Computed values

optB88-vdW//rev-vdW-DF2 predicts that the reaction CF3C(O)CC(CF)O* → CF3C(O)CCO* + CF* on Rh(100) (remark: the same calculation in rev-vdW-DF2 missed its lab check) has an activation barrier from the adsorbed reactant of 0.88 eV.
r²SCAN+rVV10//rev-vdW-DF2 gives Ru(trimethylenemethane)(CO)3* → Ru(CO)3* + trimethylenemethane* on Ru(10-15) precovered with 8.9 O per nm² (1.69 nm² cell, tmm: trimethylenemethane) (remark: the same calculation in rev-vdW-DF2 missed its lab check on clean surfaces' barriers; the layer rearranges into a higher form than its reference, and a lower one may exist; an adsorbed state may be short-lived; the layer has a lower arrangement that the search missed; the search may have missed a lower arrangement of the layer) an activation barrier from the adsorbed reactant of 1.18 eV.
RPBE//rev-vdW-DF2 predicts that the reaction CHCHCCH* → C2H2* + CHC* on Ir(100) has an activation barrier from the adsorbed reactant of 1.21 eV.
optB88-vdW//rev-vdW-DF2 predicts that the reaction Mo(C2H5)Cp2Cl* → Mo(C2H4)Cp2Cl* + H* on Mo(110) (remark: the same calculation in rev-vdW-DF2 missed its lab check; an adsorbate's ring lies on the surface, and has nearly left its metal; the barrier may be far too high, as the path may not begin at the reactant's lowest pose) has an activation barrier from the adsorbed reactant of 0.53 eV.